DFT results

Task: estimate the DFT-r2SCAN result for orthorhombic YMgB (No. 63).
Answer: bare plasma frequency ω<sub>pl</sub> 4.59 eV, √⟨v_F²⟩ 5.53 ×10⁵ m/s, ρ<sub>0</sub> × λ 14.1 ×10⁻¹⁶ Ω m², lowest plasma frequency ω<sub>p</sub> 3.68 eV, largest principal plasma frequency 5.80 eV and best-axis ρλ 9.11 ×10⁻¹⁶ Ω m²

Task: estimate the DFT-r2SCAN result for Y2CrCoSi2C (Cm).
Answer: bare plasma frequency ω<sub>pl</sub> 1.78 eV, √⟨v_F²⟩ 2.21 ×10⁵ m/s, ρ<sub>0</sub> × λ 40.0 ×10⁻¹⁶ Ω m², lowest plasma frequency ω<sub>p</sub> 1.38 eV, largest principal plasma frequency 2.20 eV and best-axis ρλ 26.6 ×10⁻¹⁶ Ω m²

Q: What does r2SCAN+rVV10 give for tetragonal InBi<sub>2</sub> (No. 139)?
A: The bare plasma frequency ω<sub>pl</sub> is 6.83 eV, the √⟨v_F²⟩ is 11.4 ×10⁵ m/s, the ρ<sub>0</sub> × λ is 12.5 ×10⁻¹⁶ Ω m², the lowest plasma frequency ω<sub>p</sub> is 3.76 eV, the largest principal plasma frequency is 7.93 eV and the best-axis ρλ is 9.42 ×10⁻¹⁶ Ω m².

Task: estimate the DFT-r2SCAN result for orthorhombic Ca<sub>3</sub>LaIn<sub>2</sub> (No. 26).
Answer: bare plasma frequency ω<sub>pl</sub> 1.78 eV, √⟨v_F²⟩ 2.22 ×10⁵ m/s, ρ<sub>0</sub> × λ 37.5 ×10⁻¹⁶ Ω m², lowest plasma frequency ω<sub>p</sub> 1.65 eV, largest principal plasma frequency 1.91 eV and best-axis ρλ 31.8 ×10⁻¹⁶ Ω m²